Computed values

Crystal; Space group; System; Functional; Remark; Result
Sr2SiS4; P21/m; -; r2SCAN; -; net magnetization 0.00 μB per atom
Zr2MoTc (110) surface; Fm-3m, cubic; -; r²SCAN+rVV10; -; WF 4.37 eV
lithium aluminum selenide (LiAlSe2); Pna2_1, orthorhombic; -; r2SCAN; -; r2SCAN-calculated ε_inf 4.55
TaMoC2 (10-14) surface; R-3m, rhombohedral; -; r²SCAN+rVV10; -; specific surface energy 1.61 J/m^2
Ba3Au2Al2; Immm; -; r2SCAN; -; net magnetization 0.00 μB per atom
BaAcAl6; Pmm2, orthorhombic; H_{i} center; r2SCAN; -; "binding energy of a single interstitial H atom 0.60 eV; effective volume of one added hydrogen atom -1.1 Å^3; change in total cell magnetisation on addition of one hydrogen atom 0.00 Bohr magnetons"
Ag2MgF4; I4/mmm; gap: HSE06, wavelength: 589, thickness: 500; PBE with spin-orbit coupling, by independent particles and with the shift to HSE06's gap, at 589 nm; -; "refractive index n at 589 nm with SOC (below the direct band gap) 1.69; birefringence at 589 nm (if below the direct band gap, with SOC) 0.030"
Li2BeCl4; Fd-3m; -; r2SCAN; -; "self-trapping energy of the hole polaron 0.94 eV; depth of the in-gap state of the self-trapped hole 2.69 eV"
Cu/Ir(111) surface; -; -; VASP (RPBE); -; "normalized first moment of the d-projected DOS -2.10 eV; lowest second-layer exchange energy 0.69 eV; oxygen reduction overpotential 1.63 V; HER overpotential 0.00 V"
Ba2Ge2H; Pmmn; -; r²SCAN+rVV10; -; "site magnetic moment (max.) 0.04 Bohr magnetons; magnetization 0.03 T; Fermi-level spin polarization magnitude 15 %"
Sr4Ti3GeO12; Im-3m, cubic; -; r2SCAN; -; calculated band gap 2.61 eV
P-phase sodium niobate; Pbcm, orthorhombic; -; the study of doping limits (r²SCAN, against HSE06's band edges); -; "E_C − E_F at the n-type doping limit -0.40 eV; E_F − E_V at the p-type doping limit 1.71 eV"
CaHfSiO5; C2/c, monoclinic; -; r2SCAN; -; "self-trapping energy of the hole polaron 1.29 eV; depth of the in-gap state of the self-trapped hole 2.95 eV"
NdPt3Si; P4mm, tetragonal; H_{i} center; r2SCAN; 4f moments left out; "binding energy of a single interstitial H atom -0.19 eV; effective volume of one added hydrogen atom 2.6 Å^3; change in total cell magnetisation on addition of one hydrogen atom 0.00 Bohr magnetons"
Na2SrO2; P-3m1, trigonal; -; HSE06; -; calculated band gap 4.27 eV
SrAgBi; P4/nmm; (001) surface; r²SCAN+rVV10; -; specific surface energy 0.46 J/m^2
NbMo4B2As; I4/mcm; -; r²SCAN+rVV10; -; formation energy from the elements -0.39 eV per atom
HfSnO3; R-3; -; vdW-DF-cx; -; calculated band gap of the free-standing monolayer 3.49 eV
RbCu2Si; Cmmm; -; r²SCAN+rVV10; -; "density 4.33 g cm⁻³; energy relative to competing phases 68 meV per atom; atomization energy per atom 3.50 eV per atom; electronic density of states at the Fermi level N(E_F) 0.43 per eV per atom"
LaNiAlGe2; I4mm; -; r2SCAN; -; average volume per atom 18.8 Å³ per atom
GaN (4H polytype, thickness 7 µm, dopant density 1E+16 cm-3); -; -; Quantum ESPRESSO (PBE); -; "reverse bias at breakdown 922 V; decimal logarithm of the current density due to tunnelling at breakdown -0.0312 A/cm²; electric field for an electron ionisation coefficient of 10⁴ cm⁻¹ 2.41 MV/cm; hole ionization threshold 2.88 eV"
magnesium-doped InP with a dopant concentration of 10^19.25 cm⁻³, grown at 1000 °C with anion share 0.65 and a hydrogen partial pressure of 10^0 bar; -; -; VASP (PBEsol with hybrid band edges); -; "log10 of the hole concentration in cm⁻³ 18.35; log10 of the solubility limit in cm⁻³ 19.32; dopant chemical potential relative to saturation -0.0130 eV"
Sc2MgPo2Te2; R-3m, rhombohedral; -; PBEsol; -; formation energy from the elements -0.91 eV per atom
ScHfV2Si2; P4mm; (001) surface; r2SCAN; -; specific surface energy 1.60 J/m^2